First-principles data

compound	symmetry	theory	average volume per atom [Å³/atom]
Mn₂FeRh₃PdIn	Pmn2₁, no. 31	r2SCAN	14.7